Compound & System & Functional & Remark & Result \\
\hline
In-Ga-Zn oxide (amorphous, 1:3:2 metal atomic ratio) & defect-free & LAK on r2SCAN geometries & such values missed their lab check; a learned potential made the glass & maximum mean magnitude of the ⁶⁷Zn nuclear quadrupole coupling constant C_Q over 8 quenched samples 24.1 MHz; 1σ sample-to-sample spread in the mean absolute ⁶⁷Zn quadrupolar coupling constant C_Q across 8 quenched samples 1.2 MHz; mean size of the quadrupole coupling C_Q of ⁷¹Ga, mean over 8 quenched samples 16.1 MHz; average magnitude of the ⁷¹Ga quadrupole coupling constant C_Q, minimum of 8 quenched samples 14.4 MHz; mean size of the quadrupole coupling C_Q of ⁷¹Ga, highest of 8 quenched samples 18.0 MHz; 1σ spread in mean magnitude of C_Q for ⁷¹Ga between 8 independently quenched samples 1.1 MHz \\
amorphous In-Ga-Zn oxide (In:Ga:Zn = 2:1:1) & 18 Zn atoms, defect-free, quenched sample 8 & LAK on r2SCAN geometries & such values missed their lab check; a learned potential made the glass & mean abs(C_Q) of Zn-67 over all sites 22.5 MHz; magnitude of the ⁶⁷Zn quadrupole coupling constant C_Q averaged over the 14 atoms with 4 O nearest neighbors 22.6 MHz; magnitude of the ⁶⁷Zn quadrupole coupling constant C_Q averaged over the 3 atoms with 5 O nearest neighbors 26.8 MHz \\
amorphous In-Ga-Zn oxide (In:Ga:Zn = 1:1:2) & 36 Zn atoms, defect-free, quenched sample 7 & LAK on r2SCAN geometries & such values missed their lab check; a learned potential made the glass & mean abs(C_Q) of Zn-67 over all sites 25.2 MHz; magnitude of the ⁶⁷Zn quadrupole coupling constant C_Q averaged over the 33 atoms with 4 O nearest neighbors 24.8 MHz \\
In-Zn-O in the amorphous phase (In:Zn at. ratio 1:1) & defect-free & r2SCAN & such values missed their lab check; a learned potential made the glass & maximum mean magnitude of the ⁶⁷Zn nuclear quadrupole coupling constant C_Q over 7 quenched samples 22.6 MHz; 1σ sample-to-sample spread in the mean absolute ⁶⁷Zn quadrupolar coupling constant C_Q across 7 quenched samples 1.4 MHz \\
In-Ga-Zn oxide (amorphous, 2:3:1 metal atomic ratio) & defect-free & HSE06 on r2SCAN geometries & such values missed their lab check; a learned potential made the glass & maximum mean magnitude of the ⁶⁷Zn nuclear quadrupole coupling constant C_Q over 8 quenched samples 23.7 MHz; 1σ sample-to-sample spread in the mean absolute ⁶⁷Zn quadrupolar coupling constant C_Q across 8 quenched samples 1.2 MHz; mean size of the quadrupole coupling C_Q of ⁷¹Ga, mean over 8 quenched samples 16.5 MHz; average magnitude of the ⁷¹Ga quadrupole coupling constant C_Q, minimum of 8 quenched samples 14.1 MHz; mean size of the quadrupole coupling C_Q of ⁷¹Ga, highest of 8 quenched samples 18.4 MHz; 1σ spread in mean magnitude of C_Q for ⁷¹Ga between 8 independently quenched samples 1.5 MHz \\